compound & symmetry & theory & result \\
\hline
FePd & P4/nmm & DFT (r2SCAN) & real relative permittivity (n² − k²) at 633 nm -6.7; dielectric loss factor ε″ at 633 nm wavelength 21 \\
rhombohedral AgCaTeBr & R$\bar{3}$m & r2SCAN+rVV10 shifted to the HSE06 gap & calculated absorption edge offset above E$_g$ 0.08 eV; optical absorption edge at 10 μm⁻¹ (direct transitions only) 3.57 eV; direct absorption coefficient at 589 nm 0.00 per μm; ideal solar cell efficiency η (thickness L = 0.5 μm, direct absorption) 8.8 % \\